Calculations on a Pt(Ag) center in monoclinic AgNCO (P2_1/m) (1/8 substitution) with r2SCAN+D3(BJ) yield a lattice constant a of 3.259 Å, a lattice constant b of 6.033 Å, a lattice constant c of 5.831 Å, a mean distance from the doped site to its 2 nearest neighbours of 1.967 Å and a change in volume per atom of 0.936 %. Calculations on Nb2AuC (Cmcm) with GGA-PBEsol yield a volume of 14.6 Å³ per atom. With MACE-MPA-0 (machine-learned potential), we obtain for a (100) slab of orthorhombic LaCoO3 (Pnma) (t_film = 8.0 Å) a surface energy of 0.82 J/m². Calculations on the (010) surface of MgZn2O3 (Pmn21) (9.6 Å film) with vdW-DF3-opt1 yield an ionization potential of 5.24 eV. With DD-RSH-CAM, we obtain for trigonal InCdGaF6 (P312) a calculated widest gap near the Fermi level of 5.522 eV and a calculated gap between filled and empty levels of 5.522 eV. Calculations on the (010) surface of Mo2RuTe4 (P-1) (13.9 Å film) with HSEsol yield a calculated smallest direct gap of 0.711 eV. With DFT-LDA, we obtain for Hg substituting for Cd (site 1 of 8) in Cd4S3Se (R3m) (1 in 24) (remark: doubtful: it includes the strain energy of another functional's geometry) a substitution energy of 0.80 eV. Calculations on the (100) surface of K2NaNbO4 (I-4) (14.3 Å film) with HSE12s yield a calculated band gap of 4.87 eV. Calculations on a (010) slab of monoclinic LuBiO4 (C2/c) (t_film = 16.4 Å) with r2SCAN+D4 yield an ionization potential of 7.44 eV. With r2SCAN meta-GGA, we obtain for tetragonal Ba2NbO4 (I4/mmm) a density of states within about 0.2 eV of the Fermi level of 0.393 states/eV per atom. With r2SCAN meta-GGA, we obtain for a neutral Co(Pd) center in tetragonal Co3Pd (P4/mmm) (Pd-rich case, periodic cell with 32 atoms) a formation energy of 0.02 eV. With HSE12s, we obtain for a sheet of MgB2F8 (C2/m) (2 layers) a calculated band gap of 11.09 eV. With rev-vdW-DF2, we obtain for a neutral Vac(As) center (next to 4 Al) in rhombohedral ordered In0.5Al2.5N2As (R3) (48-atom supercell, referenced to the pure elements) (remark: doubtful: it includes the strain energy of another functional's geometry) a formation energy of 2.41 eV. Calculations on Pt substituting for Ag in Sr6AgCu (P-31c) (1 in 4) with SOGGA yield a density of states within about 0.4 eV of the Fermi level of 0.891 states/eV per atom. With PBEsol+DMFT, we obtain for orthorhombic Zr2CoNiSb2 (Fdd2) a largest lasting moment of a d shell in the paramagnet of 0.097 μB and a largest instantaneous moment of a d shell of 1.357 μB. Calculations on tetragonal Ti5PdSb2 (I4/mcm) with GGA-PBEsol yield an elastic constant C33 of 232.4 GPa, an elastic constant C44 of 14.02 GPa and a Poisson's ratio (Hill average) of 0.363. With PET-OMat-S (machine-learned potential), we obtain for the (110) surface of Ti2ZnAl (P4/mmm) (7.9 Å film) a surface energy of 1.58 J/m². Calculations on a (110) slab of monoclinic Ge4C (C2/m) (t_film = 10.8 Å) with r2SCAN meta-GGA yield a density of states within about 0.2 eV of the Fermi level of 0.171 states/eV per atom. Calculations on a two-dimensional (2D) nanosheet of trigonal Cr2PdTe6 (P-31m) (2-layer-thick film) with r2SCAN meta-GGA yield a density of states within about 0.2 eV of the Fermi level of 0.357 states/eV per atom, a spin polarisation near the Fermi level of 14.32 % and a largest spin moment on one atom of 3.078 μB. Calculations on a neutral N(i) center in monoclinic TiAl7 (P2/m) (Ti-rich case, periodic cell with 32 atoms) with HSE06 hybrid DFT (remark: doubtful: it includes the strain energy of another functional's geometry) yield a formation energy of -0.60 eV. With r2SCAN+rVV10, we obtain for a Mn(Ta) center in gamma-Ba4Ta2O9 (P6_3/m) (1/4 substitution) a substitution energy of 5.82 eV. With r2SCAN meta-GGA, we obtain for a Mo(Zr) center (site 1 of 4) in trigonal HfZr4TiN6 (P3m1) (1/16 substitution) a lattice constant a of 3.194 Å, a lattice constant c of 15.61 Å, a mean distance from the doped site to its 6 nearest neighbours of 2.289 Å and a change in volume per atom of -0.692 %. With r2SCAN meta-GGA, we obtain for a C(N) center (site 1 of 2) in tetragonal Sc10Ge4N3 (I4/mmm) (1/6 substitution) a lattice constant a of 4.326 Å, a lattice constant c of 31.55 Å, a mean distance from the doped site to its 6 nearest neighbours of 2.183 Å and a change in volume per atom of 0.860 %. With DFT-LDA, we obtain for a Cr(Ta) center (6-fold site) in ε-TaN (P-62m) (x_Cr = 16.7%) a density of states within about 0.4 eV of the Fermi level of 0.382 states/eV per atom, a spin polarisation near the Fermi level of 40.65 %, a net spin moment of the cell of 0.925 μB and a largest spin moment on one atom of 0.945 μB. With HISS, we obtain for a (11-20) slab of rhombohedral ordered Ga0.5Al0.5Bi (R3m) (t_film = 6.7 Å) (remark: doubtful) a calculated band gap of 0.33 eV. With PET-OMat-S (machine-learned potential), we obtain for monoclinic ordered PbCdSn2Te3.5S0.5 (Cm) a shear modulus (Hill average) of 11.96 GPa, a Young's modulus (Hill average) of 30.61 GPa, a highest zone-centre vibration of the computed cell of 209.3 cm⁻¹, an energy of mixing from PbCdSn2Te4 and PbCdSn2S4 in the Imma structure of 4.247 meV/atom, a Poisson's ratio (Hill average) of 0.280 and a longitudinal speed of sound in a polycrystal of 2.460 km/s. Calculations on a (110) slab of tetragonal MnFe3Ni (I4mm) (t_film = 3.9 Å) with MEAM (force field) yield a surface energy of 1.99 J/m². Calculations on a (010) slab of monoclinic Sc6Te3SeS2 (C2/m) (t_film = 5.8 Å) with HSE12s (remark: doubtful: it includes the strain energy of another functional's geometry) yield a surface energy of 0.92 J/m². Calculations on monoclinic MgPdAuZn5 (C2/m) with HSE12s+SOC yield a calculated band gap of 0.00 eV. Calculations on a neutral Ru-on-Cu antisite (site 1 of 3) in RuCu3Al8 (C222) (36-atom cell, from the pure elements) with r2SCAN meta-GGA yield a formation energy of -0.03 eV. With PBEsol+DMFT, we obtain for orthorhombic TiSi (Cmmm) a largest lasting moment of a d shell in the paramagnet of 0.074 μB and a largest instantaneous moment of a d shell of 1.618 μB. Calculations on a Re(Zn) center in ilmenite-type ZnGeO3 (1/8 substitution) with r2SCAN meta-GGA (remark: doubtful) yield a largest spin moment on one atom of 0.708 μB.